DFT results

Task: estimate the DFT (r2SCAN) result for Tb$_{3}$Si$_{2}$O$_{6}$Cl$_{5}$ (space group C2/m, monoclinic).
Answer: hole effective mass along the b axis 3.3 mₑ, effective hole mass along a direction tilted 8° from the c axis 5.0 mₑ and hole mass 8° off the bc-plane normal 15 mₑ

Q: What does DFT (r2SCAN) give for NaMg2IO6 (space group Pnnm)?
A: The hole effective mass along the c axis is 1.8 mₑ, the hole effective mass along the b axis is 2.7 mₑ and the effective hole mass parallel to a is 8.4 mₑ.

Task: estimate the r2SCAN+U result for SrCaCoF$_{7}$ (space group Pnma, orthorhombic).
Answer: hole effective mass along the b axis 11 mₑ and hole effective mass along the c axis 42 mₑ

Q: What does r2SCAN+rVV10 give for C$_{13}$H$_{17}$BrO$_{3}$ (space group P2$_{1}$, monoclinic)?
A: The hole effective mass m$_{h}$* at 20° from [100] is 3.0 mₑ, the hole effective mass along the b axis is 3.8 mₑ and the hole mass 20° off the ab-plane normal is 7.7 mₑ.

Q: What does DFT (r2SCAN) give for FrGa$_{3}$ (space group I$\bar{4}$m2, tetragonal)?
A: The m$_{h}$ (∥ ab) is 0.19 mₑ and the hole effective mass along the c axis is 0.77 mₑ.

Task: estimate the r2SCAN+rVV10 result for LiCuCl$_{4}$ (space group P2$_{1}$/c, monoclinic).
Answer: hole effective mass m$_{h}$* at 29° to the [101] axis 2.2 mₑ, hole effective mass along the b axis 5.1 mₑ and hole effective mass m$_{h}$* at 12° to the [10$\bar{1}$] axis 8.1 mₑ

Q: What does DFT (r2SCAN) give for AcPuZrO$_{6}$ (space group P$\bar{3}$1c, trigonal)?
A: The m$_{h}$ (∥ ab) is 17 mₑ and the hole effective mass along the c axis is 38 mₑ.

Q: What does r2SCAN+rVV10 give for TlHCl2 (space group I4/mcm)?
A: The m$_{h}$ (∥ ab) is 0.70 mₑ and the hole effective mass along the c axis is 0.69 mₑ.

Q: What does r2SCAN+U give for KCd$_{2}$MoF$_{8}$ (space group P2/m, monoclinic)?
A: The hole mass 4° off the ab-plane normal is 12 mₑ.

Q: What does r2SCAN+rVV10 give for C$_{16}$H$_{16}$BFeP (space group P$\bar{1}$, triclinic)?
A: The hole effective mass m$_{h}$* at 7° to the [1$\bar{1}$0] axis is 24 mₑ.

Task: estimate the DFT (r2SCAN) result for Sr$_{2}$PtSnO$_{6}$ (space group P2$_{1}$/c, monoclinic).
Answer: hole effective mass along the b axis 1.8 mₑ, hole effective mass m$_{h}$* at 8° from [100] 1.9 mₑ and hole mass 8° off the ab-plane normal 2.2 mₑ

Task: estimate the DFT (r2SCAN) result for Rb$_{2}$Li$_{3}$F$_{5}$ (space group Ibam, orthorhombic).
Answer: hole effective mass along the c axis 1.3 mₑ, hole effective mass along the b axis 20 mₑ and effective hole mass parallel to a 49 mₑ